{"compound": "substitutional F on the O site in amorphous Ga-Zn-O (Ga:Zn = 1:1)", "system": "O site with d(O–Ga) = 1.79 Å and d(O–Zn) = 1.90, 1.95 Å in the defect-free cell", "method": "HSE06 (relaxed in HSE06)", "remark": "a learned potential made the glass; not checked against measurements; one site in one model", "Fermi level, counted upwards from the conduction band minimum, at which the ion takes two electrons and parts into a neutral O vacancy and a distant ion (charge +1) [eV]": -0.18}
{"compound": "2H-WSe2 (P63/mmc) substitutionally doped with chlorine to 3.2×10²⁰ cm⁻³ (1% of the selenium sites)", "system": "layered crystal in bulk form, neutral dopant superlattice, r2SCAN+rVV10 cell parameters of the undoped host, SOC excluded", "method": "LAK on r2SCAN+rVV10 geometries", "remark": "the same calculation in HSE06 missed its lab check", "calculated change in the band gap (undoped host with as many electrons in jellium) [eV]": 0.000, "optical effective mass (undoped host with as many electrons in jellium) [m_e]": 0.543, "unscreened plasma energy (undoped host with as many electrons in jellium) [eV]": 0.905}
{"compound": "third transition state in the aqueous cleavage of the Zr-O bond of Zr(OSiH3)2(OH)-OSiH3 (a cluster model of a silicate of Zr) by HCl", "system": "3 further explicit waters, etchant at 1 mol/L, its parts already together, a path on which the metal first binds the new group; at this point: Zr-O breaks", "method": "B3LYP-D4/C-PCM", "Zr-O distance (bond to the leaving group) [Å]": 2.710, "magnitude of the imaginary frequency [cm-1]": 267}
{"compound": "reaction Al(C2H5)(EtCp)* → Al(C2H5)* + (EtCp)* on Al-terminated Ni2Al3(10-11)", "method": "harmonic transition-state theory on RPBE//rev-vdW-DF2", "remark": "an adsorbate's ring lies on the surface, and has nearly left its metal; the saddle has no imaginary mode on a rigid slab; the barrier may be too low, as DFT didn't follow the whole path", "log10 of the forward rate constant in s⁻¹ (200 °C)": 12.6, "log10 of the forward rate constant in s⁻¹ (300 °C)": 12.6, "log10 of the forward rate constant in s⁻¹ (400 °C)": 12.6}
{"compound": "cubic GaSb", "system": "Be(Ga), most favourable atomic arrangement for each defect charge", "method": "HSE", "remark": "not checked against measurements", "change in formation energy at a hydrostatic volume change of -1.5% (charge -1, Fermi level at the valence band top) [meV]": -87, "change in formation energy at a hydrostatic volume change of +1.5% (charge -1, Fermi level at the valence band top) [meV]": 81, "change in formation energy at -2% biaxial strain in the (001) plane (charge -1, Fermi level at the valence band top) [meV]": -217, "change in formation energy at +2% biaxial strain in the (001) plane (charge -1, Fermi level at the valence band top) [meV]": -18, "change in formation energy at -1% strain under uniaxial stress along [110] (charge -1, Fermi level at the valence band top) [meV]": -93, "change in formation energy at +1% strain under uniaxial stress along [110] (charge -1, Fermi level at the valence band top) [meV]": -3}
{"compound": "α-AlF3(01-12) with one added AlF3 unit", "system": "added Al atom (originally bonded to 5 F) carrying 3 NH2 (the surface has 3 F fewer), 1.92 nm² cell", "method": "r2SCAN+rVV10", "Bader charge of the Al atom [e]": 2.57, "total Bader charge of the ligands [e]": -2.36, "outward displacement of the Al atom [Å]": 0.11, "length of the Al atom's shortest bond to the surface [Å]": 1.91, "number of the Al atom's remaining bonds to the surface": 1}
{"compound": "pristine (110) facet of Nb", "system": "ordered monolayer of the carboxylic acid C5H10O2 (R-COOH → RCOO* + ½ H2, R = butyl), molecular coverage 4.34 nm⁻², 1 per periodic cell", "method": "BEEF-vdW on rev-vdW-DF2 geometries", "remark": "this kind of calculation missed its lab check; such changes were mostly too negative; a carboxylate has bent over, and binds through its carbon too", "change in work function on coating [eV]": -1.08}
{"compound": "HfO2", "space_group": "Pca2_1, orthorhombic", "system": "Si(Hf), M_tot = 0 μ_B at q = 0, M_tot = 1 μ_B at q = -1, metastable state at q = 0", "method": "r²SCAN", "mass-weighted displacement ΔQ between the charge states (0/-1) [amu^½ Å]": 4.99, "largest displacement of an atom between the charge states (0/-1) [Å]": 0.44}